Simulation summary

r2SCAN+rVV10 with HSE06 band edges predicts that a film of BaTe(100) on ferroelectric orthorhombic HfO2(100) has a hole barrier from BaTe into HfO2 of 3.13 eV and an electron barrier from HfO2 into BaTe of -0.86 eV. r2SCAN+rVV10 gives In(101) on SrGa2Te4(010) a shortest nearest-neighbour distance across the interface of 3.25 angstrom and an interface dipole barrier of 0.63 eV. r2SCAN+rVV10 with HSE06 band edges gives a film of Si3Ge(112) [diamond structure (110)] on Sr2NBr(10-14) a hole barrier from Si3Ge into Sr2NBr of 0.65 eV and an electron barrier from Sr2NBr into Si3Ge of -1.41 eV. r2SCAN predicts that WIr on GaN(000-1) has an areal energy density of the interface of 2.56 J/m2. r2SCAN+rVV10 gives Ca(001) deposited on MoB(112) a W_sep of 2.31 J/m2, a Wad (capped at 2γ_metal) of 1.10 J/m2, a wetting angle of 0 degrees and an interlayer distance at the interface of 2.19 angstrom. r2SCAN with HSE06 band edges gives AlGaAs2(110) with a Sn overlayer (remark: this method failed a lab check: a barrier's change between two contacts on one III–V crystal; this method failed a lab check: a barrier's change between two nitrides or other such compounds on Si or Ge) an Ec − EF at the interface of 0.96 eV and an EF − Ev at the interface of 0.78 eV. r2SCAN+rVV10 with HSE06 band edges predicts that a PtIn2(110)/ScPdSb(110) stack (remark: this method failed a lab check: a barrier's change between two metals on one substrate) has an Ec − EF at the interface of 0.45 eV and an EF − Ev at the interface of -0.05 eV. r2SCAN gives a Mg0.6La0.4O1.2/GaN stack (remark: a learned potential made the glass) a dielectric layer mass density of 4.620 g cm⁻³ and a high-frequency dielectric constant of the insulator of 3.540. HSE06 gives NiSi(101)/Si(111), H interstitial at the interface (1.95 x 10^14 cm^-2) (remark: an idealized interface; the same calculation in r2SCAN failed its lab check) an electron Schottky barrier height of 0.82 eV and a barrier height for hole injection from the contact of 0.34 eV. r2SCAN+rVV10 with HSE06 band edges predicts that a film of RuSb2(110) on ZnSe(110) has a hole barrier from RuSb2 into ZnSe of 0.78 eV and an electron barrier from ZnSe into RuSb2 of -1.04 eV. r2SCAN+rVV10 with HSE06 band edges predicts that a film of Ba2HfS4(001) on monoclinic HfZrO4(001) [ferroelectric hafnia (100)] has a hole barrier from Ba2HfS4 into HfZrO4 of 2.09 eV and an electron barrier from HfZrO4 into Ba2HfS4 of -2.00 eV. r2SCAN+rVV10 with HSE06 band edges gives an YB2(10-10)/Sr2Sn(001) stack (remark: this method failed a lab check: a barrier's change between two metals on one substrate) an Ec − EF at the interface of 0.59 eV and an EF − Ev at the interface of -0.07 eV. r2SCAN gives crystalline WZrC2 on amorphous Al2O3 with 4.5 O/nm² between them (remark: a learned potential made the glass; this method failed its lab check) a metal gate effective work function of 4.172 eV. r2SCAN predicts that Ga2AsP(110) with a Ni2B overlayer has an areal energy density of the interface of 1.23 J/m2. r2SCAN+rVV10 gives Al(111) deposited on NaCl(110) an interlayer distance at the interface of 2.90 angstrom. r2SCAN with HSE06 band edges gives CrFe on amorphous ZrO2 (remark: a learned potential made the glass; doubtful) an EF − Ev at the interface of 3.654 eV. r2SCAN+rVV10 with HSE06 band edges predicts that P6/mmm LaZn5(0001) on Fddd RuAl2(001) (remark: this method failed a lab check: a barrier's change between two metals on one substrate) has an Ec − EF at the interface of 0.73 eV and an EF − Ev at the interface of -0.14 eV. HSE06 predicts that a film of AlGaAs2(001) [zincblende (100)] on CuBr(100), fit 2 (remark: not checked against measurements) has a hole barrier from AlGaAs2 into CuBr of -0.13 eV and an electron barrier from CuBr into AlGaAs2 of -0.55 eV. r2SCAN+rVV10 predicts that Mo3Ga(100) on NdSe(100) has a W_sep of 1.92 J/m2, a shortest nearest-neighbour distance across the interface of 2.61 angstrom and a contact potential difference V_CPD of 1.63 eV. r2SCAN+rVV10 predicts that TlBr(100) on tetragonal PbTiO3(100) has a W_sep of 0.57 J/m2, a shortest nearest-neighbour distance across the interface of 2.68 angstrom and an interface dipole barrier of -0.75 eV. r2SCAN with HSE06 band edges predicts that crystalline CuPt/Al2O3, with 2 interfacial O atoms per nm² (remark: a learned potential made the glass; doubtful) has an EF − Ev at the interface of 2.354 eV. a dielectric-dependent hybrid with spin–orbit coupling gives a PbSnO3/LaScO3 heterostructure on PbSnO3(001) a hole barrier from PbSnO3 into LaScO3 of 0.671 eV, a theoretical band gap of PbSnO3 of 3.003 eV and a theoretical band gap of LaScO3 of 6.150 eV. r2SCAN+rVV10 with HSE06 band edges gives monolayer WSe2 stacked on monolayer MoSe2 (remark: this method failed a lab check: barrier for holes) a hole barrier from MoSe2 into WSe2 of -0.351 eV. r2SCAN gives Al segregated at the SiO2/Si(110) interface on the Si site, graded interface model (0.8 x 10^14 cm^-2) (remark: a nearly equal site gives another shift; an idealized interface; this method failed its lab check) a segregation energy relative to bulk silicon of -0.91 eV.